1. Lu3Al (P6_3/mmc), (0001)-oriented surface: r²SCAN specific surface energy 1.16 J/m²
2. BaSbO2Cl (Cmcm), (130) surface: r²SCAN specific surface energy 0.35 J/m²
3. Si2Te (Cmcm), (010)-oriented surface: r2SCAN+D4 specific surface energy 0.13 J/m²
4. ordered Ba1.5Sr0.5MgTeO6 (R3m), (0001)-oriented surface: r²SCAN (remark: may be polar) specific surface energy 1.94 J/m²